First-principles data

Within the Wannier-Mott model (on r2SCAN's masses and permittivity), GaCd2AgS4 (Pmn2_1) is found to have a binding energy of the exciton by the Wannier-Mott model of 0.053 eV and a radius of the exciton by the Wannier-Mott model of 23.8 Å.

Bi3Sr2 (Pnna) was studied in DFT-r2SCAN, where its bulk modulus equals 35 GPa.

The (105) surface of BiZnBaAs (I4/mmm) was studied in r2SCAN+rVV10, where its surface energy equals 0.6 J/m².

Within RPBE, the (10-10) surface of Au3La (P6_3/mmc) (slab: large) is found to have an adsorption energy of H by RPBE of 0.096 eV, an adsorption energy of CO by RPBE of -0.28 eV and an adsorption energy of H less that of CO by RPBE of 0.38 eV.